First-principles data

| formula | space group | system | functional | result | expt. |
|---|---|---|---|---|---|
| Ti2GeO | R3m | - | LDA+U | volume 12.7 Å³/atom | - |
| Ga2AlP2As | Imm2 | - | DFT (PBEsol) | hole mass (harmonic mean over directions) 0.242 m_e; shear modulus (Hill average) 47.44 GPa; Young's modulus (Hill average) 119.0 GPa; Poisson's ratio (Hill average) 0.254; Vickers hardness (empirical estimate) 7.164 GPa | - |
| scheelite-type ZrSiO4 | - | - | HSE06 hybrid DFT | lattice constant a 4.728 Å; lattice constant c 10.49 Å; density 5.191 g/cm³; mean distance to the nearest neighbour 1.730 Å; shortest distance from Si to its first shell of neighbours 1.648 Å; longest distance from Si to its first shell of neighbours 1.648 Å | a = 4.712 Å (scheelite), density = 5.16 g/cm³ (reidite, scheelite type) |
| IrCu3 | Pm-3m | - | DFT (PBEsol) | mean Fermi velocity 3.672 10⁵ m/s; shear modulus (Hill average) 66.65 GPa; Young's modulus (Hill average) 181.5 GPa; elastic constant C11 257.0 GPa; elastic constant C12 199.4 GPa; elastic constant C44 115.6 GPa | - |
| InAlB2N4 | Pmm2 | - | HSE06 hybrid DFT | calculated smallest direct gap 3.632 eV | - |
| LaGaSe2 | Pmn21 | - | HSE06 hybrid DFT | lowest optical phonon at the zone centre (negative if imaginary) 50.82 cm⁻¹ | - |
| hexagonal diamond Si | P63/mmc | +1.5% biaxial strain in the (10-10) plane | WC | energy relative to the unstrained cell 5.863 meV/atom; mean in-plane stress, positive in tension 3.069 GPa | - |
| Rb2ZrCl6 | R-3 | - | r²SCAN+D3(BJ) | lattice constant a 7.133 Å; lattice constant c 17.47 Å; density 3.073 g/cm³; mean distance to the nearest neighbour 2.706 Å; shortest distance from Zr to its first shell of neighbours 2.468 Å; longest distance from Zr to its first shell of neighbours 2.468 Å | Rb2ZrCl6 (Fm-3m): density = 2.94 g/cm³ (298 K) |